1. 2H-molybdenum disulfide (P6₃/mmc), Ru interstitial (Ruᵢ): r2SCAN+rVV10 (remark: this charge state isn't settled) distance from the Ru atom to its nearest neighbour, S (charge 0) 2.18 Å